Simulation summary

[PBEsol] PbBiO2F (No. 11), +1.5% uniaxial deformation along [001]: lowest optical phonon at the zone centre (negative if imaginary) = 56.87 cm⁻¹, mean electronic relative permittivity = 5.055, long-wavelength refractive index (mean over directions) = 2.248
[optB88-vdW] Zr3NiO (No. 63), (010)-plane biaxial strain: +1.5%: density of states within about 0.2 eV of the Fermi level = 0.704 states/eV per atom
[rev-vdW-DF2] ordered Sc0.25In0.25Ga0.5N (No. 10), +2% uniaxial deformation along [001]: theoretical smallest direct gap = 0.796 eV
[HSE06+D3(BJ)] HfTiSe2Te2 (P-3m1), +1.5% uniaxial strain along [11-20], other dimensions held: theoretical band gap = 0.00 eV
[r2SCAN+rVV10] Zr4In2BO (P-3m1): theoretical band gap = 0.00 eV
[MACE-MPA-0 (machine-learned potential)] CsLiTe (No. 187): lowest optical phonon at the zone centre (negative if imaginary) = 56.15 cm⁻¹
[PET-OMat-S+D3(BJ) (machine-learned potential)] ordered GaTe0.5S0.5 (No. 160), at 2 GPa: volume = 24.2 Å³/atom
[PBEsol] RbBiS2 (No. 160): formation energy = -0.80 eV/atom
[PBEsol] Rb3YBr6 (No. 148): lowest optical phonon at the zone centre (negative if imaginary) = 35.94 cm⁻¹, mean electronic relative permittivity = 2.772, long-wavelength refractive index (mean over directions) = 1.665, birefringence (extraordinary less ordinary index) = 0.019
[PET-OMat-S (machine-learned potential)] CdHfZn (I4mm): volume = 19.2 Å³/atom
[PET-OMAD-S+D3(BJ) (machine-learned potential)] In2CS (No. 115): bulk modulus = 86 GPa
[rMS-RPBEl] LaHgSi (I41md): formation energy = -0.59 eV/atom
[r2SCAN] MgTlSbCl6 (P312) (remark: without LO-TO splitting): highest zone-center phonon = 280 cm-1
[r2SCAN] Ba2Sr2ZnCd (Amm2): volume = 42.2 Å³/atom
[r2SCAN] ordered Zr0.5Ti0.5Zn2 (No. 216): density of states within about 0.2 eV of the Fermi level = 0.383 states/eV per atom, spin polarisation near the Fermi level = 11.61 %, largest spin moment on one atom = 1.522 μB
[HSE06] Ga2AlBP4 (R3m), -0.75% biaxial strain in the (11-20) plane: theoretical smallest direct gap = 1.622 eV
[LDA] ordered Cd0.5Zn0.5Se0.25Te0.75 (No. 115): lowest optical phonon at the zone centre (negative if imaginary) = 31.47 cm⁻¹
[r2SCAN] CuSc3N2S2 (No. 115) (remark: without LO-TO splitting): highest zone-center phonon = 536 cm-1
[PBEsol] TiMnPt2 (No. 139): magnetic moment = 0.81 μB/atom
[HSE03] V3FeO6 (No. 146) (remark: doubtful): theoretical band gap = 1.32 eV
[LDA] Na2LiTaS4 (No. 111): bulk modulus = 11 GPa
[HSE06] ScZrP2 (No. 123): theoretical band gap = 0.00 eV
[r2SCAN+D3(BJ)] PtSe2 (platinum(IV) selenide) (No. 12): highest zone-centre vibration of the computed cell = 235.6 cm⁻¹
[SG4] ordered In0.25Al0.75P0.5Sb0.5 (No. 5), constrained to the InGa3P2Sb2 lattice: theoretical band gap = 1.01 eV